First-principles data

r2SCAN+rVV10 run on Rb2TaCl4F2 [C2/m] finished: electron effective mass m* = 13.00 m0
r²SCAN run on sternbergite (AgFe₂S₃) finished: electron effective mass m* = 1.30 m0
r²SCAN run on mottramite (lead copper vanadate hydroxide) finished: electron effective mass m* = 11.00 m0
r2SCAN+rVV10 run on K₂AgU₂Se₆ [C2/m] finished: electron effective mass m* = 2.80 m0
r2SCAN+rVV10 run on CsC₆HO₄Cl₂·2H₂O [P2₁/c] finished: electron effective mass m* = 3.70 m0
r2SCAN+rVV10 run on CsTlPb₂Br₆ [R3] finished: electron effective mass m* = 0.87 m0
r2SCAN+U run on ZnMn₃O(PO₄)₃ [P2₁/m] finished: electron effective mass m* = 1.30 m0
r²SCAN run on CsKCdH4 [Cmcm] finished: electron effective mass m* = 0.58 m0
r2SCAN+U run on NaNiIrF₆ [P3̄1c] finished: electron effective mass m* = 3.70 m0
r²SCAN run on Sc₂(TeO₃)₃ (scandium tellurite) [P6₃/m] finished: electron effective mass m* = 2.30 m0
r2SCAN+U run on Rb₂NaMnF₆ [I4/mmm] finished: electron effective mass m* = 5.40 m0
r2SCAN+rVV10 run on KCa₂AcSe₄ [P2/m] finished: electron effective mass m* = 0.48 m0
r²SCAN run on KCaBe₂(BO₃)₂F [P3̄1c] finished: electron effective mass m* = 0.59 m0
r2SCAN+rVV10 run on Rb₂YbMgAs₂ [P4̄m2] finished: electron effective mass m* = 0.50 m0
r²SCAN run on KCr3S3 [P63/m] finished: electron effective mass m* = 1.30 m0
r2SCAN+rVV10 run on FrK₂TaPo₄ [I4̄2m] finished: electron effective mass m* = 0.85 m0